{"compound": "RhTiZr2", "space_group": "P4/mmm", "method": "LAK", "remark": "doubtful: it includes the strain energy of another functional's geometry", "enthalpy of formation [eV per atom]": -0.4}
{"compound": "GaAuSSe", "space_group": "Cm", "method": "rVV10", "enthalpy of formation [eV per atom]": -0.2}
{"compound": "Pb2SnTa3Se6", "space_group": "P-62m", "method": "LDA", "remark": "doubtful: it includes the strain energy of another functional's geometry", "enthalpy of formation [eV per atom]": -0.7}
{"compound": "Hf4O", "space_group": "Pm-3m", "method": "r2SCAN+rVV10", "enthalpy of formation [eV per atom]": -1.1}
{"compound": "Hg3Cd3Se2Te2S2", "space_group": "Cm", "method": "rev-vdW-DF2", "remark": "doubtful: it includes the strain energy of another functional's geometry", "enthalpy of formation [eV per atom]": -0.3}
{"compound": "GdOH", "space_group": "P4/nmm", "method": "SevenNet-0 (machine-learned potential)", "enthalpy of formation [eV per atom]": -2.2}
{"compound": "Cu2CdSiSSe3", "space_group": "Cm", "method": "TPSS", "remark": "doubtful: it includes the strain energy of another functional's geometry", "enthalpy of formation [eV per atom]": -0.4}
{"compound": "AlPd2Hf", "space_group": "I4/mmm", "method": "LAK", "enthalpy of formation [eV per atom]": -0.7}
{"compound": "SnHf2S6", "space_group": "P-3m1", "method": "LAK", "remark": "doubtful: it includes the strain energy of another functional's geometry", "enthalpy of formation [eV per atom]": -1.4}
{"compound": "Mo2V3TiC3", "space_group": "P3m1", "method": "HSE06", "remark": "doubtful: it includes the strain energy of another functional's geometry", "enthalpy of formation [eV per atom]": -0.5}
{"compound": "SrPt5", "space_group": "P6/mmm", "method": "HSE06", "enthalpy of formation [eV per atom]": -0.6}
{"compound": "NiCdC2O6", "space_group": "R-3", "method": "vdW-DF-cx", "remark": "doubtful: it includes the strain energy of another functional's geometry", "enthalpy of formation [eV per atom]": -1.3}